Computed values

TASK gives ordered RhIn$_{0.25}$Al$_{0.75}$ (space group P4/mmm) (-3% (001) biaxial strain, out-of-plane dimension fixed) an average DOS within approximately ±0.2 eV of the Fermi level of 0.253 states/eV per atom. PET-MAD-S 1.6 (machine-learned potential) gives AlN (space group F$\bar{4}$3m) ([110], [001] shear strain component = +1.5%) an elastic strain energy of 1.470 meV/atom and a τ of 2.948 GPa. HSE12s gives TiZnIn (space group P6$_3$/mmc) a C$_{33}$ of 205.7 GPa, a C$_{44}$ of 63.13 GPa, a polycrystalline Poisson's ratio ν (Hill average) of 0.262, a polycrystalline longitudinal elastic wave velocity v$_l$ of 5.049 km/s, a transverse sound velocity v$_t$ of the polycrystalline aggregate of 2.867 km/s and an elastic-constant Debye temperature T$_D$ of 364.6 K. DFT-r2SCAN gives Mo$_2$Al$_2$C (space group P6$_3$/mmc) a mass per unit volume of 5.898 g cm⁻³, a mean distance to the closest neighbouring atom of 2.310 Å, a length of lattice vector a of 3.008 Å, a c-axis lattice parameter of 18.53 Å and a mean distance d$_{avg}$ of the 10 nearest atoms from the Al site of 2.887 Å. DFT-r2SCAN gives Ca2MnO3 (space group Immm) (+2.4% uniaxial strain along [010]) a total magnetic moment per atom of 0.00 μ_B/atom. PET-OMat-S (machine-learned potential) gives Cu2MnGeSe4 (space group I-42m) an average volume per atom of 22.8 Å³/atom. DFT-r2SCAN predicts that CsRhSe2 (space group R-3m) has a mass per unit volume of 6.380 g cm⁻³, a mean distance to the closest neighbouring atom of 2.789 Å, a length of lattice vector a of 3.917 Å, a c-axis lattice parameter of 23.14 Å and a mean distance d$_{avg}$ of the 6 nearest atoms from the Cs site of 3.505 Å. DFT-r2SCAN gives TaFe$_2$B$_4$ (space group Immm) (remark: doubtful: it includes the strain energy of another functional's geometry) a ΔE$_f$ of -0.41 eV/atom.